{"compound": "SiBrI3* → SiBrI2* + I* on Si-terminated ZrSi2(021) (c < a < b)", "method": "harmonic transition-state theory on rev-vdW-DF2", "remark": "this method missed its lab check on barriers; no saddle, as the path falls straight to the products", "log10 of the backward rate constant in s⁻¹ (300 °C, per site at unit coverages)": -2.8, "log10 of the reaction probability per collision from the gas (300 °C)": 0.0}